Simulation summary

According to DFT-PBE, a (110)-oriented surface of NaLiGaH2 (I4mm) (6.4 Å film) has a film thickness (nucleus to nucleus) of 4.875 Å and a separation of the closest pair of atoms of 1.755 Å.
According to SevenNet-0 (machine-learned potential), neutral antisite Rb on the Au sublattice in RbAuSe (Cmcm) (under +1.5% of biaxial strain in the (001) plane, 24-atom cell, from the pure elements) (remark: doubtful: it relaxed to a cell whose proportions differ from the given one's by over 8%) has a formation energy of -0.5 eV.